First-principles data

Calculations on K2CuSb in Cmcm with DFT (r2SCAN) yield a cell length a of 10.53 Å, a b of 7.926 Å and a c-axis length of 6.231 Å.